DFT results

compound; space group; case; method; remark; result
MnLiPO₅; P-1, #2; V(Mn)× (site 2 of 2), 32-atom host supercell; DD-RSH-CAM; doubtful: a reported test of magnetic order or of stability may not show what is said of it; cell spin magnetic moment 1 μ_B
ordered LaPd₂Ga₀.₅Al₁.₅; C222, #21; Hᵢ×, 30-atom host supercell; r²SCAN; -; largest displacement of a host atom 0.082 angstrom
V₂Nb₄C₃; P31m, #157; -; HISS; -; mean density of states in a window of roughly ±0.2 eV centred on EF 0.274 states/eV per atom
Nb₄Ti (100); C2/m, #12; film thickness 6.7 Å; r2SCAN+rVV10; doubtful: it includes the strain energy of another functional's geometry; γ_surf 2.72 J/m2
Ba2Cu4Zn5; C2/m; -; r2SCAN+SOC; -; mean density of states in a window of roughly ±0.4 eV centred on EF 0.443 states/eV per atom
CoPTe; P2₁3, #198; -; r²SCAN; -; electron effective mass m* 2.61 mₑ
γ′-Ni3Al; Pm-3m; Re substituting for Ni, 1 in 24; r²SCAN; -; "mean density of states in a window of roughly ±0.4 eV centred on EF 0.664 states/eV per atom; spin polarization near the Fermi level -29.65 %; cell spin magnetic moment 7.547 μ_B; highest spin magnetic moment among all atomic sites 0.640 μ_B"
AgNiCo₃Nb; R3m, #160; -; AM05; doubtful: it includes the strain energy of another functional's geometry; ΔEf -0.06 eV/atom
nickel tantalate (001); P4₂/mnm, #136; film thickness 9.0 Å; PBEsol+DMFT; -; "largest persistent d-electron local moment in the paramagnet 1.939 μ_B; maximum instantaneous local moment of a d shell 1.962 μ_B"
SnLaMg; Fmmm, #69; -; LDA; -; mean density of states in a window of roughly ±0.4 eV centred on EF 0.548 states/eV per atom
AuNi₃Sb₈; R-3, #148; -; r²SCAN; -; "cell length a 9.034 angstrom; unit cell dimension c 11.01 angstrom"
ScHf2N3; P-3m1; (10-10) surface, 5.5 Å film; r²SCAN; -; work function Φ 4.22 eV
Sc₄BBr₃Cl₂; P-1, #2; I(Br) (site 1 of 2), site fraction 1/9; r²SCAN; -; "cell length a 3.667 angstrom; unit-cell parameter b 7.760 angstrom; unit cell dimension c 8.563 angstrom; doped-site bond distance d_avg, averaged over the 4 nearest neighbours 2.995 angstrom; atomic volume change ΔΩ/Ω0 2.413 %"
Cr4GeSe8; F-43m; neutral Ge-on-Se antisite (3-fold site), 26-atom cell; v2-sregTM; -; "mean density of states in a window of roughly ±0.4 eV centred on EF 0.297 states/eV per atom; spin polarization near the Fermi level 35.69 %; cell spin magnetic moment 20.83 μ_B; highest spin magnetic moment among all atomic sites 2.891 μ_B"
Cu₄Ag₅; P-3m1, #164; -; r²SCAN; -; "cell length a 2.794 angstrom; unit cell dimension c 19.78 angstrom"
Sn₅Ge₇; Cm, #8; -; HSE06; -; mean density of states in a window of roughly ±0.4 eV centred on EF 0.034 states/eV per atom
NiAg2Cu5; Pmmm; Pt substituting for Cu (next to 2 Ag and 10 Cu), 1 in 20; LDA; doubtful: it includes the strain energy of another functional's geometry; substitutional energy -0.72 eV
ruthenium diboride; Pmmn, #59; -; PBEsol; -; mean density of states in a window of roughly ±0.2 eV centred on EF 0.215 states/eV per atom
tin ditelluride; P4₂/nmc, #137; -; rVV10; doubtful: it relaxed to a cell whose proportions differ from the given one's by over 8%; "second-order elastic constant C33 31.42 GPa; second-order elastic constant C44 6.55 GPa; νH 0.383"
Li₂TeI₆; R-3, #148; nanosheet, 2-layer-thick film; PBEsol+D3(BJ); -; directionally averaged hole effective mass (harmonic mean) 2.698 mₑ
ordered Al₀.₅Ga₀.₅NbO₄; Cm, #8; -; AM05; doubtful: it includes the strain energy of another functional's geometry; ΔEf -2.67 eV/atom
RhZr₄Ge (100); I422, #97; film thickness 6.5 Å; r²SCAN; -; γ_surf 2.04 J/m2
In₈Zn; I4/mmm, #139; -; PBEsol; -; mean atomic volume 24.1 Å³ per atom
Mo₃S₃Br; R-3, #148; Br(Mo)×, 28-atom host supercell; r²SCAN; -; "mean outward NN displacement Δr around the defect 0.216 angstrom; largest displacement of a host atom 0.786 angstrom"